{"formula": "loss of H⁺ and H2O from [Ce(C2H6O7P2)(H2O)7]²⁺ to give [Ce(C2H6O7P2)(OH)(H2O)5]⁺ in aqueous solution", "case": "ligand, in any protonation state: 1-hydroxyethane-1,1-diphosphonate", "xc": "ωB97M-V/SMD//B3LYP-D4 with 12 explicit outer waters", "remark": "this method missed its lab check; the method's mean absolute error on like measurements is 1.6 log units", "acid dissociation exponent at 25 °C": 3.4, "standard molar Gibbs energy of reaction at 25 °C [kJ/mol]": 19.2}
{"formula": "solution-phase equilibrium [Zn(CH2N5)(H2O)5]⁺ ⇄ [Zn(CH2N5)(OH)(H2O)3] + H⁺ + H2O (solvent: water)", "case": "ligand, in any protonation state: 5-aminotetrazolate", "xc": "PBE0-D3(BJ)/SMD//B3LYP-D4 with no outer waters and a literature proton hydration energy", "remark": "the same calculation in ωB97M-V/SMD missed its lab check; the method's mean absolute error on like measurements is 4.1 log units", "acid dissociation exponent at 25 °C": 9.1}
{"formula": "formation of the [Fe(C2O4)(OH)(H2O)3]⁻ anion by H⁺ release from aqueous [Fe(C2O4)(H2O)4]", "case": "ligand, in any protonation state: oxalate", "xc": "LC-ωPBE-D3(BJ)/SMD//B3LYP-D4 with no outer waters and a literature proton hydration energy", "remark": "the same calculation in ωB97M-V/SMD missed its lab check; the method's mean absolute error on like measurements is 4.1 log units", "acid dissociation exponent at 25 °C": 11.9}
{"formula": "formation of the [ScF3(OH)(H2O)2]⁻ anion by H⁺ release from aqueous [ScF3(H2O)3]", "xc": "PBE0-D3(BJ)/SMD//B3LYP-D4 with 12 explicit outer waters", "remark": "the same calculation in ωB97M-V/SMD missed its lab check; the method's mean absolute error on like measurements is 2.2 log units", "acid dissociation exponent at 25 °C": 6.0}
{"formula": "formation of the [Cr(C2H5O7P2)(OH)(H2O)3]⁻ anion by H⁺ release from aqueous [Cr(C2H5O7P2)(H2O)4]", "case": "ligand, in any protonation state: 1-hydroxyethane-1,1-diphosphonate", "xc": "ωB97M-V/SMD//B3LYP-D4 with no outer waters and a literature proton hydration energy", "remark": "this method missed its lab check; the method's mean absolute error on like measurements is 4.1 log units", "acid dissociation exponent at 25 °C": 3.1, "standard molar Gibbs energy of reaction at 25 °C [kJ/mol]": 17.5}
{"formula": "the aqueous equilibrium [ScCl2(H2O)5]⁺ ⇌ [ScCl2(OH)(H2O)3] + H2O + H⁺", "xc": "r²SCAN-D4/SMD//B3LYP-D4 with 12 explicit outer waters", "remark": "the same calculation in ωB97M-V/SMD missed its lab check; the method's mean absolute error on like measurements is 2.6 log units; a species may have a lower form", "acid dissociation exponent at 25 °C": 3.1}
{"formula": "reaction [Ba(C2H3O2)(H2O)8]⁺ ⇌ [Ba(C2H3O2)(OH)(H2O)4] + 3 H2O + H⁺ in aqueous solution", "case": "ligand, in any protonation state: acetate", "xc": "r²SCAN-D4/SMD//B3LYP-D4 with no outer waters and a literature proton hydration energy", "remark": "the same calculation in ωB97M-V/SMD missed its lab check; the method's mean absolute error on like measurements is 4.0 log units", "acid dissociation exponent at 25 °C": 17.3}
{"formula": "reaction [TiF(H2O)5]²⁺ ⇌ [TiF(OH)(H2O)4]⁺ + H⁺ in aqueous solution", "xc": "LC-ωPBE-D3(BJ)/SMD//B3LYP-D4 with no outer waters and a literature proton hydration energy", "remark": "the same calculation in ωB97M-V/SMD missed its lab check; the method's mean absolute error on like measurements is 4.1 log units", "acid dissociation exponent at 25 °C": 3.5}
{"formula": "dissociation of [Ga(C2H3N3)2(H2O)4]³⁺ into [Ga(C2H3N3)2(OH)(H2O)3]²⁺ and H⁺ in water", "case": "ligand, in any protonation state: 1,2,4-triazole", "xc": "ωB97M-V/SMD//B3LYP-D4 with no outer waters and a literature proton hydration energy", "remark": "this method missed its lab check; the method's mean absolute error on like measurements is 4.1 log units", "acid dissociation exponent at 25 °C": -3.2, "standard molar Gibbs energy of reaction at 25 °C [kJ/mol]": -18.5}
{"formula": "reaction [Co(C2H4NO2)(H2O)4]²⁺ ⇌ [Co(C2H4NO2)(OH)(H2O)3]⁺ + H⁺ in aqueous solution", "case": "ligand, in any protonation state: glycinate", "xc": "ωB97M-V/SMD//B3LYP-D4 with 12 explicit outer waters plus a DLPNO-CCSD(T) correction found without them", "remark": "the same calculation in ωB97M-V/SMD missed its lab check; the method's mean absolute error on like measurements is 1.9 log units; a large T1 diagnostic", "acid dissociation exponent at 25 °C": 7.4}
{"formula": "loss of H⁺ and H2O from [Hg(C2H8N2)(H2O)3]²⁺ to give [Hg(C2H8N2)(OH)(H2O)]⁺ in aqueous solution", "case": "ligand, in any protonation state: ethylenediamine", "xc": "LC-ωPBE-D3(BJ)/SMD//B3LYP-D4 with no outer waters and a literature proton hydration energy", "remark": "the same calculation in ωB97M-V/SMD missed its lab check; the method's mean absolute error on like measurements is 4.1 log units", "acid dissociation exponent at 25 °C": 1.3}
{"formula": "solution-phase equilibrium [Hg(NO3)(H2O)5]⁺ ⇄ [Hg(NO3)(OH)(H2O)3] + H⁺ + H2O (solvent: water)", "case": "ligand, in any protonation state: nitrate", "xc": "ωB97M-V/SMD//B3LYP-D4 with 12 explicit outer waters", "remark": "this method missed its lab check; the method's mean absolute error on like measurements is 1.6 log units", "acid dissociation exponent at 25 °C": 6.8, "standard molar Gibbs energy of reaction at 25 °C [kJ/mol]": 39.0}
{"formula": "H⁺ release in aqueous medium ([As(C2O4)(OH)] + H2O ⇄ [As(C2O4)(OH)2]⁻ + H⁺)", "case": "ligand, in any protonation state: oxalate", "xc": "LC-ωPBE-D3(BJ)/SMD//B3LYP-D4 with no outer waters and a literature proton hydration energy", "remark": "the same calculation in ωB97M-V/SMD missed its lab check; the method's mean absolute error on like measurements is 4.1 log units", "acid dissociation exponent at 25 °C": 4.4}
{"formula": "H⁺ release from aqueous [Ru(C2H3O2)(H2O)5]⁺ to form dissolved [Ru(C2H3O2)(OH)(H2O)4]", "case": "ligand, in any protonation state: acetate", "xc": "ωB97M-V/C-PCM//B3LYP-D4 with no outer waters and a literature proton hydration energy", "remark": "the same calculation in ωB97M-V/SMD missed its lab check", "acid dissociation exponent at 25 °C": 11.4}
{"formula": "H⁺ release in aqueous medium ([Sb(H3SiO4)(OH)2] + H2O ⇄ [Sb(H2SiO4)(OH)2(H2O)]⁻ + H⁺)", "case": "ligand, in any protonation state: silicate", "xc": "r²SCAN-D4/SMD//B3LYP-D4 with 12 explicit outer waters", "remark": "the same calculation in ωB97M-V/SMD missed its lab check; the method's mean absolute error on like measurements is 2.6 log units", "acid dissociation exponent at 25 °C": 7.9}
{"formula": "the aqueous equilibrium [V(NH3)(H2O)5]³⁺ ⇌ [V(NH3)(OH)(H2O)4]²⁺ + H⁺", "xc": "ωB97M-V/SMD//B3LYP-D4 with no outer waters and a literature proton hydration energy", "remark": "this method missed its lab check; the method's mean absolute error on like measurements is 4.1 log units", "acid dissociation exponent at 25 °C": -7.2, "standard molar Gibbs energy of reaction at 25 °C [kJ/mol]": -41.2}